DFT results

| Formula | Space group | Method | Result |
|---|---|---|---|
| monoclinic Ti20Si12C | P2/m, monoclinic | r2SCAN | G-modulus 110 GPa; E-modulus 266 GPa; Poisson's ratio (μ) 0.21; calculated density 4.42 g/cm3; modulus of hydrostatic compression 153 GPa; universal elastic anisotropy index 0.06 |
| orthorhombic MoK2CsS4 | Fmm2, orthorhombic | r²SCAN+rVV10 | effective mass of electrons along the crystallographic b axis 2.5 m_e; a-axis electron effective mass 2.6 m_e; electron effective mass me* along the c direction 3.6 m_e |
| cubic WPaRb2O6 | Fm-3m, cubic | r2SCAN | net magnetic moment μ 0.10 μB per atom |
| monoclinic WNiZn2O6 | P21/c, monoclinic | r²SCAN+U shifted to the HSE06 gap | refractive index in the long-wavelength limit 2.30; ε_inf 5.30; refractive index at 589 nm 2.40; long-wavelength birefringence 0.125; optical birefringence at 589 nm 0.150; Abbe value 17 |
| C15H12Br2N2O3 | Cc | r²SCAN+rVV10 | enthalpy of formation -0.14 eV/atom |
| orthorhombic ordered ScTe0.25Se0.75 | Pmmm, orthorhombic | r2SCAN | B0 80 GPa |
| monoclinic Cu2PtTi | P21/m, monoclinic | r2SCAN | bulk resistivity times mean free path along the axis where the product is largest 15.8 ×10⁻¹⁶ Ω m² |
| HfTiSi | P4/nmm | r2SCAN | logarithmic derivative of the magnetic moment with respect to volume 1.38; modulus of hydrostatic compression 143 GPa |
| monoclinic CuAg4Cl7 | Cm, monoclinic | r²SCAN+rVV10 | magnetisation μ0M 0.068 T; spin polarisation at the Fermi level -44 % |
| monoclinic GaNiMg4 | C2/c, monoclinic | r2SCAN | mean Bader effective charge QB of Mg 1.42 e; mean Bader effective charge QB of Ni -2.84 e; mean Bader effective charge QB of Ga -2.82 e |
| Gd2Au5Al10Si2 | I4/mmm | r2SCAN | mean Bader effective charge QB of Gd 1.57 e; mean Bader effective charge QB of Au -3.45 e; mean Bader effective charge QB of Al 1.79 e; mean Bader effective charge QB of Si -1.91 e |
| monoclinic VBiO3F | P21/c, monoclinic | r²SCAN+U | net magnetic moment μ 0.17 μB per atom |
| triclinic C13H21NaO4 | P1, triclinic | r²SCAN+rVV10 | stiffness matrix element C24 2.7 GPa; stiffness matrix element C25 0.1 GPa; stiffness matrix element C26 -0.2 GPa; stiffness matrix element C34 3.9 GPa; stiffness matrix element C35 0.0 GPa; stiffness matrix element C36 -0.1 GPa |
| orthorhombic Sc2SiS | Cmcm, orthorhombic | r2SCAN | lightness (L*) 68; CIELAB a* 5; b* coordinate in CIELAB colour space 3; C* 6 |
| orthorhombic Zr2B3 | Cmcm, orthorhombic | r2SCAN | avg. Bader vol. (Zr) 13.2 Å^3; avg. Bader vol. (B) 10.4 Å^3 |
| monoclinic RhRu2 | C2/m, monoclinic | r2SCAN | stiffness matrix element C11 558 GPa; stiffness matrix element C12 181 GPa; stiffness matrix element C13 239 GPa; stiffness matrix element C22 572 GPa; stiffness matrix element C23 191 GPa; stiffness matrix element C33 523 GPa |
| monoclinic W2SnO8 | P2/c, monoclinic | r2SCAN | avg. Bader vol. (Sn) 9.8 Å^3; avg. Bader vol. (W) 9.1 Å^3; avg. Bader vol. (O) 13.4 Å^3 |
| tetragonal KFr3Se2 | P-4m2, tetragonal | r²SCAN+rVV10 | conduction-band density-of-states effective mass 0.29 m_e; NC (300 K) 4e+18 per cm³; CB1–CB2 separation 1.08 eV; effective mass of holes 2.1 m_e; m*_DOS,h 2.0 m_e; effective density of states at the valence band edge at 300 K 6.8e+19 per cm³ |
| monoclinic AlVTi | C2/m, monoclinic | r2SCAN | mean Bader effective charge QB of Ti 0.78 e; mean Bader effective charge QB of V -0.19 e; mean Bader effective charge QB of Al -0.59 e |
| KHgMnBr5 | C2/c | r²SCAN+U+rVV10 | energy separation to the next valence band of the same spin 0.00 eV |
| monoclinic SnGa2In2 | C2/m, monoclinic | r2SCAN | enthalpy of formation 0.11 eV/atom |
| cubic Ni6Y12Ca | Im-3, cubic | r2SCAN | principal EFG component Vzz at the Ca site 0.00 ×10²¹ V/m²; principal EFG component Vzz at the Y site -4.83 ×10²¹ V/m²; EFG asymmetry parameter η at the Y site 0.28; principal EFG component Vzz at the Ni site 7.07 ×10²¹ V/m²; EFG asymmetry parameter η at the Ni site 0.49; Ni quadrupolar coupling constant CQ (absolute value) 27.7 MHz |
| orthorhombic SnAuCa2 | Amm2, orthorhombic | r2SCAN | volume per atom 27.1 Å³/atom |
| tetragonal In2PtNiMg2Li2 | P-4m2, tetragonal | r2SCAN | ratio of absorption cross-section to particle volume for a small sphere suspended in water at wavelengths of 400 to 700 nm 30 μm²/μm³; ratio of absorption cross-section to particle volume for a small sphere suspended in water at wavelengths of 700 to 1350 nm 4.7 μm²/μm³ |